Calculated properties

Q: What does DFT (r2SCAN) give for an O atom (bonded to 1 In and 2 Zn at 1.88 to 2.04 Å) in amorphous InGaZnO₄ cooled from the melt at 270 K/ps (melt-quench model no. 2, without defects) (remark: such values missed their lab check; a learned potential made the glass)?
A: The C_Q(¹⁷O) is 5.24 MHz and the asymmetry parameter η of the electric field gradient tensor is 0.49.